First-principles data

crystal; symmetry; system; theory; H adsorption energy at an anion site [eV]
Ti2VO5 (10-1) surface; C2/c; -; r2SCAN+U; -0.41
LiLaW2O8; P-1; (100) surface, on: anion; r²SCAN; 0.69
ZrSnO4 (100) surface; Cmmm; -; r²SCAN; -0.70
GdMo5O8 (010) surface; P21/c; -; r2SCAN+U; -0.62
NdMnO3; Pnma; (121) surface, on: anion; r2SCAN+U; -1.39
zircon-type tantalum borate (101) surface; -; -; r²SCAN; 0.89
thallium pyrovanadate (Tl4V2O7); P-3m1; (0001)-oriented surface; r²SCAN; 0.52
SrMnGe2O6 (110) surface; C2/c; -; r2SCAN+U; 0.51
Ga4As2O9 (010) surface; Pbam; -; r²SCAN; 0.96
MgV2O5; Cmcm; (023) surface; r2SCAN+U+rVV10; -0.74
spinel iron orthogermanate (001) surface; -; -; r2SCAN+U; -1.31
CaVO2 (10-14) surface; R-3m; on: anion, u: V 0; r2SCAN+U with 0 eV on V; 1.42